DFT results

clean RuAl(110) surface, As atom (in AsH; bonded to H, and to 2 Ru and Al of the surface) of reacted AsH3 (split into AsH (on Al and Ru) and 2 × H (on Ru)), adsorption density 1.00 nm⁻² by r2SCAN+rVV10 (remark: other products may be lower) → bond length As-H 1.57 Å, bond length As-Ru (to the surface) 2.44 Å, bond length As-Al (to the surface) 2.65 Å, height above the adsorbate-free surface's top heavy atom 2.0 Å